According to r²SCAN, Sc4PTeSe2 (P2/m) has an electric field gradient V_zz at P of -0.33 ×10²¹ V/m², an EFG asymmetry parameter η at the P site of 0.31, an electric field gradient V_zz at Te of 4.04 ×10²¹ V/m² and an EFG asymmetry parameter η at the Te site of 0.51.